| Crystal | Space group | Case | Functional | Result |
|---|---|---|---|---|
| Cu | Fm-3m | Ag substituting for Cu, 1 in 27 | PBE | a 3.655 angstrom; avg. dopant–NN distance (12 neighbors) 2.627 angstrom; ΔV/V (per-atom volumes) 1.919 % |
| Nb2Se3Te | P3m1, No. 156 | - | PBE+D3(BJ) | a 3.472 angstrom; unit-cell edge length c 12.46 angstrom |
| La2O3 | P6/mmm | F substituting for O, 1 in 18 | PBE | a 6.379 angstrom; unit-cell edge length c 3.286 angstrom; avg. dopant–NN distance (4 neighbors) 2.576 angstrom; ΔV/V (per-atom volumes) 0.258 % |
| AlZr2N | P6_3/mmc, No. 194 | Hf_Zr defect, 25% Hf-doped | PBEsol | a 3.207 angstrom; unit-cell edge length c 14.30 angstrom; avg. dopant–NN distance (3 neighbors) 2.209 angstrom; ΔV/V (per-atom volumes) -1.136 % |
| Zr2Hf5N7 | C2/m, No. 12 | O_N defect (site 3 of 4), 7.14% O-doped | PBE | a 14.05 angstrom; unit-cell edge length b 3.220 angstrom; unit-cell edge length c 7.891 angstrom; avg. dopant–NN distance (6 neighbors) 2.349 angstrom; ΔV/V (per-atom volumes) 0.141 % |
| C15 Zn2Zr | - | Nb_Zr defect, site fraction 1/8 | r2SCAN | a 7.313 angstrom; avg. dopant–NN distance (16 neighbors) 3.033 angstrom; ΔV/V (per-atom volumes) -1.320 % |
| AlGaIn4As6 | P3m1, No. 156 | Sn_In defect (site 3 of 4), site fraction 1/12 | LDA | a 4.188 angstrom; unit-cell edge length c 20.37 angstrom; avg. dopant–NN distance (4 neighbors) 2.614 angstrom; ΔV/V (per-atom volumes) 0.807 % |
| HfSiC2 | P6_3mc, No. 186 | Al_Si defect, ε_biaxial = +0.8%, strain plane (0001) in the ordered-cell basis, doping level 1/8 | PBEsol | a 3.369 angstrom; unit-cell edge length c 10.68 angstrom; avg. dopant–NN distance (4 neighbors) 2.065 angstrom; ΔV/V (per-atom volumes) 0.281 % |